Calculated properties

| formula | symmetry | method | computed band gap [eV] |
|---|---|---|---|
| PbSiP$_{2}$ | #160 | rev-vdW-DF2 | 0.15 |